Computed values

[r2SCAN meta-GGA] barium copper arsenide BaCu4As2 [R-3m]: a (hexagonal axes) = 4.184 Å, cell dimension c referred to hexagonal axes = 24.735 Å
[r2SCAN+rVV10] Ti-doped tetragonal Hf0.5Zr0.5O2 (P42/nmc) with 6.25% of the cation sites substituted, epitaxially strained to the (111) plane of the polar phase at +3% biaxial strain, in its own lowest-energy orientation, single Hf15Zr15Ti2O64 SQS (remark: the tetragonal cell is distorted, and is tetragonal only on average): mean atomic charge of Ti from Bader analysis = 2.35 e, mean atomic charge of Hf from Bader analysis = 2.73 e, mean atomic charge of Zr from Bader analysis = 2.70 e, mean atomic charge of O from Bader analysis = -1.34 e
[harmonic transition-state theory on RPBE//rev-vdW-DF2] reaction cyclo[CH(SiCl)CHCHCHCH]* → cyclo[CH(Si)CHCHCHCH]* + Cl* on Si-terminated ZrSi2(021) (axes c < a < b): log10 kf(200 °C) in s⁻¹ = 11.6, log10 kf(300 °C) in s⁻¹ = 12.1, log10 kf(400 °C) in s⁻¹ = 12.5, log10(k_rev/s⁻¹) at 300 °C, per site at unit coverages = 2.4
[PBEsol at r2SCAN's lattice] 4H-carborundum [P63mc], B substituting for Si, 4H polytype, charge -1, C3v symmetry, local vibrational mode: the 3rd highest of 3, mostly of atoms other than the defect's B, in a phonon gap (remark: its lab check passed, but had no case like this): harmonic vibrational frequency = 681 cm^-1
[scalar-relativistic r2SCAN] an isolated pair of neutral Ca and Ta atoms, lowest electronic state found, spin-unrestricted (remark: spin-contaminated, so the true ground state's may differ): N↑ − N↓ at 2.2 Å separation = 5, N↑ − N↓ at 2.4 Å separation = 5
[ωB97M(2)//PBE0-D3(BJ)] gas-phase reaction InH2(OiPr) → InH + iPrOH (remark: not checked against measurements): enthalpy of activation, ΔH‡, at T = 298 K for one step = 185.0 kJ/mol
[rev-vdW-DF2] 5-layer stack of WS2 in AbA CaC AbA CaC AcA stacking, registry given bottom first, anions in caps (remark: not checked against measurements): electrostatic potential offset of layer 2 relative to layer 1 (averaged over each layer's atoms, layers labelled from the bottom) = 68.5 mV, electrostatic potential offset of layer 3 relative to layer 2 (averaged over each layer's atoms, layers labelled from the bottom) = -59.8 mV, electrostatic potential offset of layer 4 relative to layer 3 (averaged over each layer's atoms, layers labelled from the bottom) = 59.7 mV, electrostatic potential offset of layer 5 relative to layer 4 (averaged over each layer's atoms, layers labelled from the bottom) = -8.4 mV
[harmonic transition-state theory on RPBE//rev-vdW-DF2] step NH2* + O* → NH* + OH* on the Ni-terminated δ-Ni2Si(100) surface (axis setting b < a < c): log10(k_rev/s⁻¹) at 300 °C, per site at unit coverages = 10.5
[HSE06 hybrid DFT] magnesium monoxide [Fm-3m], pair made of Li substituting for Mg and a Mg-site vacancy, lowest-energy configuration for each charge state (remark: not checked against measurements): relaxation volume in charge state -1 with the Fermi level at the valence band maximum = 2.4 Å^3, ΔV_rel (q = -1, EF = EC) = -7.9 Å^3
[ωB97M-V without VV10//ωB97X-D3(BJ)] gaseous Ta(NEt)Br3, name: tribromo(ethylimido)tantalum: magnitude of the dipole moment = 2.08 D
[LAK on r2SCAN geometries] a-In–Ga–Zn–O with cation ratio In:Ga:Zn = 3:1:1, O atom (bonded to 2 Ga and 1 Zn; 3.33 Å from the defect) at an O vacancy (charge +2; the missing O was bonded to 2 In and 1 Ga; nearest metals Ga at 1.9 Å, In at 2.2 Å, In at 2.2 Å, In at 3.4 Å and In at 3.8 Å) (remark: such values missed their lab check; a learned potential made the glass; includes a lasting rearrangement of the glass): ¹⁷O QCC (C_Q) = 3.96 MHz
[rev-vdW-DF2//r2SCAN+rVV10] a-HfO2 with a surface OH coverage of 6.7 per nm², reaction Hf(NMe2)4 → HfC8H24N4(H)* (in which the surface's O-H bond parts, with what it took from the surface in brackets; Hf(NMe2)4 = tetrakis(dimethylamido)hafnium) at a full inhibitor layer of iodoethane (bound by EtI → C2H5* + I*; 1.7 per nm²), less one molecule per cell,, 1.19 nm² surface unit cell (remark: not checked against measurements; one patch of a glass that a learned potential made): reaction energy to the adsorbed products, relative to the separated reactants = -2.00 eV
[r2SCAN on r2SCAN+rVV10 geometries] clean Ir(111), surface Ir atom (bonded to 9 Ir, and to N of the adsorbate; 0.3 Å above the adsorbate-free surface's top heavy atom; one of 3 alike) beside intact adsorbed ZrCp(NMe2)3, adsorbate coverage of 0.98 per nm² (remark: at best metastable, as a reacted form is lower): net Bader charge of the iridium atom in the ground state = -0.02 e, Bader charge of Ir with the core hole (hole charge included) = -0.15 e
[r2SCAN meta-GGA] InGaZnO4 (amorphous), O atom (bonded to 2 In and 2 Ga; 3.12 Å from the defect) at an O vacancy holding one H (charge -1; as H on metal; the missing O was bonded to 2 In, 1 Ga and 1 Zn; nearest metals In at 2.1 Å, Ga at 2.1 Å, Zn at 2.2 Å, In at 2.3 Å and Zn at 3.3 Å) (remark: such values missed their lab check; a learned potential made the glass; it may ionize in a larger cell; metals trap two of the electrons, and in HSE06 such forms are almost never as stable as charge +1): ¹⁷O QCC (C_Q) = -2.93 MHz, electric-field-gradient (EFG) asymmetry η = 0.53
[ωB97M-V/SMD//B3LYP-D4 with no outer waters] formation of [La(HO2)2(H2O)5]⁺ from [La(HO2)(H2O)7]²⁺ and HO2⁻ with release of 2 H2O in aqueous solution, ligand, in any protonation state: peroxide (remark: this method missed its lab check; the method's mean absolute error on like measurements is 8.1 log units): log K for binding at 25 °C = 7.8, standard Gibbs free energy of reaction at 25 °C = -44.6 kJ/mol
[LC-ωPBE-D3(BJ)/SMD//B3LYP-D4] reaction Si(CH3)3-OSi(OH)3 + H2PO4⁻ (aqueous Si–O cleavage, cluster model for silylated oxides or low-k films), extra explicit H2O: 3, etchant: 1 mol/L, pathway: direct, no adduct (remark: this method missed its lab check): ΔGRC relative to isolated reactants (T = 25 °C) = 3.4 kJ/mol, Gibbs energy of the transition state relative to the separated reactants (Si-O forms and Si-O breaks, 25 °C) = 117.4 kJ/mol, relative Gibbs energy of the post-reaction complex (25 °C, separated reactants as zero) = 9.4 kJ/mol
[r2SCAN with half a core hole] a-In–Ga–Zn–O with cation ratio In:Ga:Zn = 1:3:6, O atom (neighbours Zn at 1.90 Å (which has 3 O), Zn at 1.96 Å (4 O), Zn at 1.97 Å (4 O), Zn at 2.00 Å (4 O); 2.68 Å from the defect) at an O vacancy (charge +2; the missing O was bonded to 1 In and 2 Zn; nearest metals In at 2.1 Å, Zn at 2.3 Å, Zn at 3.0 Å, Ga at 3.3 Å and Zn at 3.4 Å), spectrum broadened by 1 eV, photon energies calibrated using the experimental ZnO peak (remark: such values missed their lab check; a learned potential made the glass): rising-edge energy at 0.25 Mb in the O K-edge absorption spectrum = 532.12 eV, centre of gravity of the oxygen K-edge X-ray absorption spectrum over 528–548 eV = 539.00 eV, energy of the 1st of 2 peaks in the oxygen K-edge X-ray absorption spectrum = 536.1 eV, position of the 2nd of 2 oxygen K-edge absorption peaks = 546.7 eV
[DFT (PBEsol)] clean Si0.25Ge0.75(001)-2×1, band of the antisymmetric Ge-H stretch of GeH3 bonded to Si (one mode per cell) at the reacting site after the step GeH4(g) → GeH3* + H* (at the two atoms of one dimer (bare Si and bare Si)), 2.5 nm² supercell (remark: the product may have lower forms): harmonic frequency = 2087 cm^-1
[r2SCAN meta-GGA] amorphous In-Ga-Zn oxide (In:Ga:Zn = 1:1:4), O atom (of a hydroxyl; neighbours Zn at 1.98 Å (which has 4 O), In at 2.06 Å (5 O); H at 0.985 Å; 0.99 Å from the defect) at interstitial H (charge +1; as a hydroxyl; nearest metals Zn at 2.3 Å, Ga at 2.5 Å, Zn at 2.5 Å, In at 2.6 Å and Zn at 2.9 Å) (remark: not checked against measurements; a learned potential made the glass; includes a lasting rearrangement of the glass; without the cell's charged background, about 0.2 eV higher per unit of positive charge; with the core hole its sign may differ): initial-state contribution to the O 1s binding energy shift from the average over O atoms in the defect-free film = 0.49 eV, O 1s binding energy shift in the initial-state approximation, relative to the same atom without the defect = 0.70 eV
[a collision-limit estimate on CCSD(T)//PBE0-D3(BJ)] gas-phase reaction AsH2(SiH3) → AsH2 + SiH3 (remark: not checked against measurements): log10(k∞,max/s⁻¹) at 200 °C = -12.2, log10(k∞,max/s⁻¹) at 300 °C = -7.0, log10(k∞,max/s⁻¹) at 400 °C = -3.4
[r2SCAN+rVV10] bare RuAl(110), N atom (bonded to H and 2 C, and to Ru of the surface) of intact adsorbed HNEt2, coverage 1.00 per nm²: interatomic distance between bonded N and H atoms = 1.02 Å, interatomic distance between bonded N and C atoms = 1.49 Å, nitrogen–ruthenium bond distance to the surface = 2.31 Å, z − z(top heavy atom of the adsorbate-free surface) = 2.5 Å
[LAK ΔSCF on r2SCAN geometries] a-In–Ga–Zn–O with cation ratio In:Ga:Zn = 5:1:6, O atom (neighbours Zn at 1.88 Å (which has 4 O), Zn at 1.92 Å (4 O), In at 2.11 Å (6 O); 3.79 Å from the defect) at an O vacancy holding one H (charge -1; as H on metal; the missing O was bonded to 2 In and 2 Zn; nearest metals Zn at 1.9 Å, In at 2.1 Å, In at 2.1 Å, Zn at 2.5 Å and In at 3.2 Å) (remark: not checked against measurements; a learned potential made the glass; it may ionize in a larger cell; metals trap two of the electrons, and in HSE06 such forms are almost never as stable as charge +1; without the cell's charged background, about 0.2 eV higher per unit of positive charge): ΔEB(O 1s) with respect to the pristine-film O average = -0.41 eV
[rev-vdW-DF2] H2S adsorbed on bare TiC(100), coverage 0.82 per nm², intact (remark: at best metastable, as a reacted form is lower in r2SCAN+rVV10): minimum S-Ti distance between adsorbate S and surface Ti = 2.72 Å
[transition-state theory with Eckart tunneling on PW6B95-D3(BJ)//ωB97X-D3(BJ)] gas-phase reaction MoOF4 + SiH3NHSiH3 → Mo(N(SiH3)2)(OH)F4, second reactant: a molecular model of an imide bridge; surface modeled: silicon nitride (remark: not checked against measurements): log₁₀ of the rate coefficient in cm³ molecule⁻¹ s⁻¹ at 100 °C in the high-pressure limit = -35.7, log₁₀ of the rate coefficient in cm³ molecule⁻¹ s⁻¹ at 200 °C in the high-pressure limit = -31.5, log₁₀ of the rate coefficient in cm³ molecule⁻¹ s⁻¹ at 300 °C in the high-pressure limit = -28.6, log₁₀ of the rate coefficient in cm³ molecule⁻¹ s⁻¹ at 400 °C in the high-pressure limit = -26.6